When a germanium-on-titanium substitution in tetragonal BaTiO3 is calculated with r²SCAN (remark: the perfect host is probably unstable at 0 K), the net atomic charge of Ge from Bader analysis, defect charge state 0 is 2.46 e.

We ran r²SCAN on an O atom (bonded to 3 Ga; 3.72 Å from the defect) at an O vacancy (charge 0; the missing O was bonded to 1 In and 2 Ga; nearest metals Ga at 1.5 Å, Ga at 1.6 Å, In at 2.7 Å, Zn at 3.3 Å and In at 3.5 Å) in amorphous In-Ga-Zn-O (In:Ga:Zn = 1:3:2) (remark: not checked against measurements; a learned potential made the glass; with the core hole its sign may differ) and found that its O 1s BE shift (initial state only) vs. mean O BE of the defect-free film is 0.20 eV and its initial-state oxygen 1s core-electron binding energy minus that of the same atom without the defect is -0.12 eV.

We ran PBEsol on r²SCAN geometries on the model's 72 O atoms bonded to two Si in the amorphous SiO2 in a stack of Mo(110)/a-SiO2/Mo(110) (+1.8 O/nm²) (remark: atoms' shifts narrowly missed their lab check; one small model of the interface; the stack has a lower, rebuilt form; the shift's zero is unsure by a few tenths of an eV) and found that its avg. initial-state O 1s BE shift vs. the mean BE in a-SiO2, 3–5.5 Å from the metal is 0.03 eV, its O 1s ΔBE (initial state, min) vs. the a-SiO2 average at 3–5.5 Å from the metal is -0.41 eV and its highest O 1s binding energy shift in the initial-state approximation, relative to the average binding energy in amorphous SiO2 at 3–5.5 Å from the metal is 0.52 eV.

When a surface O atom (bonded to Ga, and to C of the adsorbate; 0.1 Å above the adsorbate-free surface's top heavy atom) beside intact adsorbed hexafluorobutadiene on bare a-InGaZnO4 surface (adsorbed at a surface density of 0.86 × 10¹⁴ per cm²) is calculated with r²SCAN ΔSCF on r²SCAN+rVV10 geometries (remark: its lab check passed, but had no case like this; one small patch, and a learned potential made the glass; a bond of the surface opens), the BE(O 1s) relative to E_vac of the surface prior to adsorption (single-line experimental calibration) is 537.84 eV, the XPS chemical shift of O 1s from the substrate component is 1.80 eV, the O 1s initial-state shift vs. the substrate line is 0.45 eV and the O 1s XPS shift due to final-state effects, measured from the substrate's own peak is 1.35 eV.

When a neutral Ne atom interacting with a neutral La atom in vacuum (head-on approach along the lowest potential curve found, at the stated c.m. energy) is calculated with scalar-relativistic ωB97M-V (remark: not checked against measurements), the minimum internuclear distance at a collision energy of 1000 eV is 0.509 angstrom and the minimum internuclear distance at a collision energy of 3000 eV is 0.3402 angstrom.

We ran HSE06 on H interstitial near the amorphous Al2O3/amorphous InGa3Zn2O8 interface (distance to interface 1 = 1.9 Å, in a-Al2O3, CN(O) = 1 at q = +1, CN(Ga) = 1 at q = -1) (remark: one site in one model) and found that its total spin moment in charge state +1 is 0.00 Bohr magnetons, its d_min of the H atom (bond to O, q = +1) is 0.957 angstrom and its IAO charge of the H atom, charge state +1 is 0.39 e.

We ran HSE06-D3//r²SCAN+rVV10 on acetylacetone (enol) adsorbed on Si(100)-(2×1), with one H on each dimer atom (molecular adsorption, coverage 0.85 nm⁻²) (remark: not checked against measurements; at best metastable, as a reacted form is lower in r2SCAN+rVV10) and found that its binding energy to the surface (negative if bound) is -0.44 eV.

When an O atom (neighbours Zn at 1.90 Å (which has 3 O), Zn at 2.08 Å (4 O), Zn at 2.14 Å (4 O), In at 2.21 Å (5 O); 2.59 Å from the defect) at an O vacancy holding two H (charge +1; as two H on metals; the missing O was bonded to 2 In and 2 Zn; nearest metals Zn at 1.8 Å, Zn at 2.4 Å, In at 2.5 Å, In at 2.6 Å and Zn at 2.7 Å) in amorphous In-Zn oxide (In:Zn = 1:3) is calculated with LAK on r²SCAN geometries (remark: a learned potential made the glass; the structure isn't a minimum in HSE06; this form is never the stable one in HSE06), the atomic s spin population ρ_s in the PAW sphere is 0.002 electrons and the p-orbital spin population in the atom's PAW sphere is 0.071 electrons.

We ran r²SCAN on r²SCAN+rVV10 geometries on a C atom (bonded to H and 2 C; one of 3 alike) of intact adsorbed pyridine on O-covered Ir(111) (0.25 ML, fcc sites, 2×2) (adsorbed at a surface density of 0.98 × 10¹⁴ per cm²) (remark: at best metastable, as a reacted form is lower) and found that its C Bader charge (ground state) is 0.06 e, its Bader charge on core-ionised C, counting the hole's positive charge is -1.26 e, its Bader electrons gained by the adsorbate upon core-hole creation (overestimates the charge transfer) is 0.69 and its initial-state C 1s CLS range over like atoms (max − min) is 0.28 eV.

We ran harmonic transition-state theory on rev-vdW-DF2 on the SiIOH* ⟶ SiOH* + I* dissociation on the mixed Ru/Si-terminated (110) facet of RuSi (CsCl type) (remark: this method missed its lab check on barriers) and found that its log₁₀ of the forward rate constant k_f (s⁻¹) at 200 °C is 11.6, its log₁₀ of the forward rate constant k_f (s⁻¹) at 300 °C is 11.7, its log₁₀ of the forward rate constant k_f (s⁻¹) at 400 °C is 11.8 and its log10(k_rev/s⁻¹) at 300 °C, per site at unit coverages is 7.8.

We ran r²SCAN+rVV10 on the band of the O-H stretch of hydrogen-bonded OH2 bonded to Al (the highest in wavenumber of 6 such; one mode per cell) on AlN(0001) covered by 3/4 ML OH + 1/4 ML H2O at Al atop sites (A_cell = 1.0 nm²) (remark: the slab has an unscreened polarization field; noisy force constants; rough for a hydrogen-bonded group) and found that its anharmonicity-corrected wavenumber (Morse model) is 3080 cm^-1.

We ran r²SCAN on r²SCAN+rVV10 geometries on an unsupported 7-cation-layer ZrO2 (210) slab cleaved from the antipolar Pbca phase (orientation given in the axes of a 10.1 × 5.3 × 5.1 Å cell, both faces clean) (remark: not checked against measurements) and found that its surface energy γ (mean of both faces) is 1.71 J m-2, its energy measured from that of the bulk P21/c monoclinic structure is 605.1 meV per cation, its E(parent bulk) − E(monoclinic P21/c bulk) is 39.8 meV per cation and its size of the vacuum-level shift from one face to the other is 0.13 eV.

We ran r²SCAN+rVV10 on zinc-blende-type Al0.67Sc0.33N alloyed with Ti, with cation-site fractions of 12.5% Ti and 4.17% compensating vacancies (zero pressure, one Al24Sc16Ti6N48 SQS) and found that its effective coordination number (ECN) of N is 3.6 and its d_mean(N), bond length is 1.952 angstrom.

We ran r²SCAN on a silicon-on-gallium substitution next to a silicon-on-arsenic substitution in cubic GaAs (charge 0, C3v symmetry, local vibrational mode: the 3rd highest of 4, 2-fold degenerate) and found that its fraction of the mode's kinetic energy on the other of the two defect Si atoms is 0.69, its fraction of the mode's kinetic energy on one of the two Si atoms of the defect is 0.10, its proportion of the vibrational mode's kinetic energy carried by an As neighbour 2.41 Å away from the Si of the defect (greatest share of 3 such neighbours) is 0.06, its KE(As)/KE(mode) for As at 2.41 Å from defect Si (2nd highest ratio of 3 such atoms) is 0.06 and its kinetic energy distribution (KED) fraction for the 3rd most contributing of 3 As atoms located 2.41 Å from the defect Si is 0.05.

When Hf(OEt)4 adsorbed on bare Cu(111) (molecular adsorption, coverage 0.67 nm⁻²) is calculated with r²SCAN+rVV10, the deformation energy of the surface is 0.13 eV, the distortion energy of the adsorbate, E_dist,ads is 1.38 eV, the interaction energy of the deformed adsorbate and surface is -3.34 eV and the nonlocal dispersion component of E_ads is -1.07 eV.

When the gas-phase protolysis Ni(CH2CHCH2)Cp + HI → Ni(CH2CHCH2)I + CpH is calculated with transition-state theory with Eckart tunneling on PBE0-D3(BJ)//ωB97X-D3(BJ) (remark: the same calculation in ωB97M-V missed its lab check on rates), the log10 k_HPL at 100 °C (k in cm³/molecule/s) is -17.2, the log10 k_HPL at 200 °C (k in cm³/molecule/s) is -16.4, the log10 k_HPL at 300 °C (k in cm³/molecule/s) is -15.9 and the log10 k_HPL at 400 °C (k in cm³/molecule/s) is -15.5.